Computed values

| Compound | Space group | Theory | Remark | Heat of formation [eV per atom] | measured |
|---|---|---|---|---|---|
| TaS | P-6m2 | MS2 | - | -0.70 | - |
| lead zinc sulfide (PbZnS<sub>2</sub>) | R3m | DFT (PBE) | - | -0.53 | - |
| TiNbMo<sub>2</sub> intermetallic | Fm-3m | r2SCAN+rVV10 | - | -0.07 | - |
| PtAgIr3 | R3m | r2SCAN+rVV10 | doubtful: it includes the strain energy of another functional's geometry | 0.18 | - |
| Hf<sub>4</sub>TiCN<sub>4</sub> | R3m | DFT (PBE) | - | -1.60 | - |
| bismuth iodide (BiI) | F-43m | PET-OMat-S (machine-learned potential) | doubtful: it includes the strain energy of another functional's geometry | 0.50 | BiI (C2/m): formation enthalpy -13.33 kcal/mol (298 K) |
| tantalum vanadium chromium carbide (TaVCrC) | P-3m1 | LAK | doubtful: it includes the strain energy of another functional's geometry | 0.07 | - |
| MnAuNiIn intermetallic | F-43m | revPBE | doubtful: it includes the strain energy of another functional's geometry | -0.03 | - |
| ZnCd2Se2Te | P3m1 | DFT (PBEsol) | - | -0.52 | - |
| Hf<sub>3</sub>As<sub>2</sub>S<sub>3</sub> | P-62m | DFT (PBE) | doubtful: it includes the strain energy of another functional's geometry | -1.14 | - |
| LiLaNb2O7 | I-4m2 | revPBE | doubtful: it includes the strain energy of another functional's geometry | -2.80 | - |
| ZrWSn2S8 | C2/m | DFT (PBEsol) | doubtful: it includes the strain energy of another functional's geometry | -0.77 | - |
| Ni<sub>3</sub>Ag<sub>2</sub>CuSn<sub>2</sub> intermetallic | Pmm2 | MACE-MPA-0 (machine-learned potential) | doubtful: it relaxed to a cell whose proportions differ from the given one's by over 8% | -0.02 | - |
| zirconium tantalum silicide (ZrTa<sub>3</sub>Si<sub>4</sub>) | Cmc2<sub>1</sub> | DFT (PBEsol) | - | -0.60 | - |
| CuGeSeTe | P4/mmm | DFT (PBEsol) | - | -0.06 | - |
| Ca<sub>4</sub>CI<sub>4</sub> | I4/mmm | DFT-LDA | - | -1.37 | - |